the reaction Ru(Me-amd)2(CO)2* → Ru(Me-amd)2(CO)* + CO* on Ru(10-15) precovered with 5.9 O per nm² (1.69 nm² cell, Me-amd: N,N'-dimethylacetamidinate) was studied in RPBE//rev-vdW-DF2 (remark: the layer rearranges into a higher form than its reference, and a lower one may exist; the search may have missed a lower arrangement of the layer; only an estimate, as no saddle converged), where its energy of the transition state relative to the gas-phase reactant equals 0.74 eV. Si–N bond cleavage in Si(CH3)(NH2)2-NHSiH3 (SiCN cluster model) by HF with H3PO4 in aqueous solution (3 additional explicit water molecules, 1 M preassociated etchant, associative pathway) was studied in PBE0-D3(BJ)/SMD//B3LYP-D4 (remark: this method missed its lab check), where its Gibbs energy of the reactant complex relative to the separated reactants (25 °C) equals -29.9 kJ/mol, its Gibbs energy of the first transition state relative to the separated reactants (Si-F forms, 25 °C) equals -9.9 kJ/mol, its Gibbs energy of the first intermediate relative to the separated reactants (adduct, 25 °C) equals -68.2 kJ/mol, its Gibbs energy of the second intermediate relative to the separated reactants (adduct, 25 °C) equals -40.0 kJ/mol, its Gibbs energy of the third transition state relative to the separated reactants (Si-O forms and H transfer, 25 °C) equals -24.5 kJ/mol and its Gibbs energy of the third intermediate relative to the separated reactants (adduct, 25 °C) equals -89.3 kJ/mol. A C atom (bonded to 2 H, C and S) of intact adsorbed EtSH on clean p(2×2)-reconstructed Si0.5Ge0.5(100) surface with asymmetric dimers (surface coverage 0.82 nm⁻²) was studied in r2SCAN+rVV10 (remark: one random arrangement of the alloy), where its bond length C-H equals 1.09 Å, its bond length C-C equals 1.51 Å, its bond length C-S equals 1.83 Å and its height above the adsorbate-free surface's top heavy atom equals 1.5 Å. Within RPBE//r2SCAN+rVV10, a neutral P atom on N's site in clean (2×2)-reconstructed InN(0001) with indium adatoms (cell cross-section 1.30 nm² parallel to the surface) (remark: r2SCAN+rVV10 missed its lab check; includes a rearrangement of the surface) is found to have a segregation energy from the sixth atomic layer to the fourth atomic layer (negative if favourable) of -0.22 eV.